First-principles data

At the PBEsol level, a Mn-for-Si substitution in FeSi-type ruthenium monosilicide in P2₁3, #198 (1 in 16) shows a calculated E_LUMO − E_HOMO of 0.000 eV.

According to PBEsol+D3(BJ), a neutral Se vacancy (site 1 of 6) in GaIn₇Te₂Se₆ in Pm, #6 (32-atom cell) has a calculated E_LUMO − E_HOMO of 0.163 eV.

At the HSE06+D3(BJ) level, Pd substituting for Si in SiS2 in P21/c (1 in 12) shows a calculated E_LUMO − E_HOMO of 1.619 eV.

At the rVV10 level, a N-for-S substitution (site 6 of 8) in Hf₅S₈Se₂ in P3m1, #156 (1 in 24) shows a calculated E_LUMO − E_HOMO of 0.000 eV.

At the PBEsol level, an O-for-Br substitution in NaCl-type rubidium bromide (1 in 16) (remark: doubtful: the run may have ended in a false, metastable or unconverged electronic or spin state) shows a calculated E_LUMO − E_HOMO of 0.000 eV.

At the DD-PBE0 level, a Se-for-Pb substitution in tetragonal PTO in P4mm, #99 (1 in 6) shows a calculated E_LUMO − E_HOMO of 1.701 eV.

At the HSE06 level, a Pb-for-Ru substitution in C54 Al₂Ru (1 in 8) shows a calculated E_LUMO − E_HOMO of 0.000 eV.

At the r²SCAN level, a neutral Zr vacancy in a sheet of zirconium monotelluride (36-atom cell) shows a calculated E_LUMO − E_HOMO of 0.000 eV.